Simulation summary

Compound; System; Theory; Remark; Result
low-cristobalite SiO₂(101) with 4.9 single silanol groups per square nanometre; "reaction O-VCl3* + H2O + H2O → O-VCl2(OH)* + HCl + H2O (co-reactant's ligand exchange; following O-H* + VCl4 → O-VCl3* + HCl; the grafted V is bonded to one O and one OH of the surface), 1.63 nm² cell"; HSE06-D3(BJ)//r2SCAN+rVV10 with a CCSD(T) cluster correction; r2SCAN+rVV10 missed its lab check on barriers; "energy barrier measured from the adsorbed state 1.04 eV; transition-state energy relative to the separated reactants -0.48 eV; E_b,rev referenced to the adsorbed products 0.09 eV; energetic span of the reaction path, desorption included (largest rise from any state to a later one) 1.51 eV"
Ge(001)-(2×1):H surface, apart from the reacting sites; reaction Ga(C2H5)3(g) → Ga(C2H5)2* + C2H5* (dissociative adsorption) at the two atoms of one dimer (bare Ge and bare Ge), 2.56 nm² cell; rev-vdW-DF2//r2SCAN+rVV10; r2SCAN+rVV10 missed its lab check on barriers; "energy barrier measured from the adsorbed state 0.51 eV; transition-state energy relative to the separated reactants -0.31 eV; activation energy for the back reaction 1.80 eV; overall activation energy, largest rise from any state to a later one 0.51 eV"